Calculated properties

Task: estimate the r²SCAN result for an O atom (bonded to 3 In and 1 Zn; 3.37 Å from the defect) at an O vacancy holding one H (charge -1; as H on metal; the missing O was bonded to 1 In and 2 Zn; nearest metals Zn at 1.8 Å, In at 1.9 Å, Zn at 1.9 Å, In at 3.1 Å and Ga at 3.5 Å) in amorphous indium gallium zinc oxide with an atomic ratio of In:Ga:Zn = 3:1:2 (remark: such values missed their lab check; a learned potential made the glass; it may ionize in a larger cell; metals trap two of the electrons, and in HSE06 such forms are almost never as stable as charge +1).
Answer: oxygen-17 quadrupolar coupling C_Q 1.89 MHz and electric-field-gradient (EFG) asymmetry η 0.30

Q: What does transition-state theory on PBE0-D3(BJ) on r2SCAN+rVV10 geometries give for one CH4 molecule in a-TiSi2O6 (remark: not checked against measurements; a learned potential made the glass; uncertain by an order of magnitude or more; a real film may be far more permeable; in some cells a lower path may be missing)?
A: The log10 permeability in mol/(m s Pa) at 25 °C (dilute-gas limit, median of 5 cells) is -47.7, the log10 permeability in mol/(m s Pa) at 200 °C (dilute-gas limit, median of 5 cells) is -35.7, the log10 permeability in mol/(m s Pa) at 400 °C (dilute-gas limit, median of 5 cells) is -29.6 and the log10 permeability in mol/(m s Pa) at 900 °C (dilute-gas limit, median of 5 cells) is -23.3.

Q: What does r2SCAN+rVV10 give for Sn(NMe2)4 adsorbed on amorphous HfO2 with 6.7 F per nm² (intact molecule, surface coverage 0.84 nm^-2) (remark: one small patch, and a learned potential made the glass; the surface is metastable, as it has a lower form)?
A: The adsorption-induced deformation energy of the surface is 0.53 eV, the distortion energy of the adsorbate, E_dist,ads is 0.66 eV, the adsorbate-surface interaction energy E_int at the adsorbed geometry is -4.12 eV and the ΔEc,nl on adsorption (nonlocal dispersion term) is -1.00 eV.

Q: What does r2SCAN on r2SCAN+rVV10 geometries give for one CO2 molecule in BSG (Si30B8O72, B:Si = 4:15) (at one cell's bottleneck, in a ring of 6 Si, 1 B and 7 O atoms, centred 1.88 Å from the nearest atom of the undisturbed glass, closest contact C to O 2.43 Å) (remark: not checked against measurements; the glass is a bond-switching model)?
A: The activation energy of permeability (peak of the lowest-barrier path across the glass, gas-phase reference) is 1.35 eV and the migration barrier from the lowest-energy site to the highest saddle point on the most favorable path through the glass is 1.54 eV.

Task: estimate the ωB97M-V/SMD//B3LYP-D4 result for the first intermediate in the aqueous cleavage of the Si-Ge bond of SiH2(GeH3)-GeH3 (a cluster model of SiGe) by F⁻ with NH4⁺ (3 further explicit waters, etchant at 1 mol/L, its parts already together, associative path; at this point: adduct).
Answer: WBI(Si–Ge_leaving) 0.75, IAO partial charge of the central Si 0.61 e, IAO charge on the leaving Ge -0.01 e and Wiberg bond index of the newly formed Si–F bond 0.32

Q: What does HSE06 (partly with r2SCAN force constants) + T-matrix and Boltzmann transport give for Sc replacing C in 4H-SiC (4H, h-site C, charge +3, 2 unpaired electrons, Sc off-site, interstitial-plus-vacancy-like, no free-carrier scattering, direction-averaged) (remark: the same calculation in r2SCAN missed its lab check on dopants that give free carriers; the defect's scattering is probably a little low; leaves out scattering by the defect's spin or reorientation; from a small supercell, whose images affect the defect strongly)?
A: The number density of defects degrading the 300 K lattice thermal conductivity by 10% is 1.3e+18 per cm³ and the number density of defects degrading the 300 K lattice thermal conductivity by 50% is 2.7e+19 per cm³.

Task: estimate the GGA-PBEsol result for a random distribution of Zr on the Cu sublattice of Cu (Fm-3m, No. 225) (N_defects/N_sites = 2.9/100).
Answer: rms displacement u_rms of atoms from their lattice sites 0.09 Å and largest principal strain against the equal-volume perfect lattice in any cell, good to 2 points 1.3 %

Q: What does r2SCAN-D4/SMD//B3LYP-D4 give for the cleavage of the B–O bond in the borosilicate glass model cluster B(OH)2-OSi(OH)3 by aqueous HF (explicit solvation by 6 further H2O, 1 mol dm⁻³ etchant, associative mechanism as an alternative to the lowest route found) (remark: this method missed its lab check)?
A: The Δ‡G at 25 °C (greatest increase from the reactants or any preceding local minimum) is 36.1 kJ mol⁻¹.

Task: estimate the harmonic transition-state theory on RPBE//rev-vdW-DF2 result for the reaction SiH3CH3* → SiH2CH3* + H* on Ni-terminated δ-Ni2Si(100) (axes b < a < c) precovered with 5.7 Cl per nm² (1.05 nm² cell) (remark: the saddle is mainly another motion than the bond's breaking).
Answer: log10(kf/s⁻¹) at 200 °C 8.2, log10(kf/s⁻¹) at 300 °C 9.1, log10(kf/s⁻¹) at 400 °C 9.7 and log10 of the reactive sticking probability at 300 °C, assuming no blocking by the layer -3.2

Q: What does r²SCAN give for a substrate-free layer, 2.12 nm thick, parallel to the (001) plane of Os2Al3 (I4/mmm, No. 139) (atomic layers: 15, termination: Al on Os (both surfaces), as-cut outer layer spacing: 1.26 Å, temperature: 300 K, current direction: [010], projection: atomic spheres)?
A: The fraction of the ballistic conductance carried by layer 7 from the top (Os) is 17.4 % and the fraction of the ballistic conductance carried by layer 8 from the top (Al) is 0.7 %.

Q: What does r2SCAN on HSE06 geometries give for the In-F pair (In(Sn)–F(O)) in rutile SnO2 (charge +1, spin 1/2, about Cs symmetry, nucleus: F with 2 Sn at 2.16 to 2.17 Å and 1 In at 2.32 Å, part of the defect, 3.33 Å from the atom with the most spin)?
A: The spin-up minus spin-down electron count in the atom's Voronoi cell is -0.001 electrons.

Task: estimate the LAK on r2SCAN geometries result for an O atom (bonded to 2 Ga and 1 Zn; 3.10 Å from the defect) at an O vacancy with one H 3.9 Å away (charge -1; as H on metal; the missing O was bonded to 4 Zn; the metals nearest to the vacant site are Zn at 1.6 Å, Zn at 1.8 Å, Zn at 1.9 Å, Zn at 2.1 Å and Zn at 2.9 Å) in amorphous Ga-Zn oxide (Ga:Zn = 1:2) (remark: such values missed their lab check; a learned potential made the glass; it may ionize in a larger cell; metals trap two of the electrons, and in HSE06 such forms are almost never as stable as charge +1).
Answer: oxygen-17 quadrupolar coupling C_Q 3.93 MHz

Task: estimate the HSE06-D3(BJ)//r2SCAN+rVV10 result for the reaction O-H* + Ta(NMe2)5 → O-Ta(NMe2)4* + HNMe2 (first ligand exchange) on a-SiO2 surface with an areal OH density of 4.1 × 10¹⁴ cm⁻² (slab area 1.45 nm² per cell) (remark: one patch of a glass that a learned potential made).
Answer: calculated electronic gap of the thin slab model with its surface states prior to the reaction step 7.32 eV, top of the slab's occupied states referenced to vacuum before the step -9.10 eV, lowest unoccupied eigenvalue of the slab prior to the step (E_vac = 0) -1.78 eV, calculated thin-slab band gap with surface states for the activated complex 4.21 eV, calculated band gap of the thin slab after the reaction step (surface states included, any gas-phase product removed) 4.14 eV and position of the slab's highest filled level on the vacuum scale following the reaction and release of any volatile product -5.40 eV

Q: What does r2SCAN+rVV10 give for Ta(NtBu)(NEt2)3 adsorbed on bare Si0.5Ge0.5(100), with buckled dimers (p(2×2)) (intact molecule, surface coverage 0.41 nm^-2) (remark: partly dissociated, with a bond stretched by over 18%; one random arrangement of the alloy)?
A: The adsorbate net charge from Bader analysis is -0.33 e and the adsorption-induced change in vacuum level, ΔE_vac is -0.96 eV.

Task: estimate the LAK on r2SCAN geometries result for an In atom (bonded to 5 O; 3.45 Å from the defect) at interstitial H (charge -1; as H on metal; nearest metals Zn at 1.8 Å, Ga at 1.8 Å, Zn at 2.2 Å, Zn at 2.5 Å and Zn at 2.7 Å) in amorphous indium gallium zinc oxide with an atomic ratio of In:Ga:Zn = 1:1:4 (remark: such values missed their lab check, which had only other elements; a learned potential made the glass; usually not the lowest form at this charge).
Answer: nuclear quadrupole interaction constant C_Q(¹¹⁵In) 273 MHz

Task: estimate the one-shot HSE06 on r2SCAN+rVV10 orbitals and geometries result for an unsupported 6-cation-layer ZrO2 (-111) slab cleaved from the monoclinic P21/c phase (no surface passivation, Be incorporated on Zr sites of the uppermost cation layer, 1 per 44 Å² cell along with 1 oxygen vacancy) (remark: not checked against measurements; the k-mesh can miss a band edge).
Answer: ionisation potential of the dopant-side surface 7.80 eV, IE (face away from the dopants) 7.54 eV, E_vac − E_CBM at the surface near the dopants 2.76 eV, far-side electron affinity 2.50 eV and calculated bandgap energy (counting any surface states) 5.04 eV